Calculated properties

| compound | space group | system | functional | result |
|---|---|---|---|---|
| Ba-Rh-Pd-Au compound Ba$_{6}$Rh$_{2}$PdAu | R3 | 197Au Mössbauer spectrum | r²SCAN | Mössbauer quadrupole splitting of gold -1.27 mm/s; V$_{zz}$ at the Au nucleus -12.0 ×10²¹ V/m²; gold electric field gradient (EFG) asymmetry parameter 0.00 |
| Zr-Ir-Pd-Zn compound Zr$_{3}$Ir$_{2}$PdZn$_{3}$ | P-62m | 193Ir Mössbauer spectrum | r²SCAN | Mössbauer quadrupole splitting of iridium 4.99 mm/s; V$_{zz}$ at the Ir nucleus 32.4 ×10²¹ V/m²; iridium electric field gradient (EFG) asymmetry parameter 0.00 |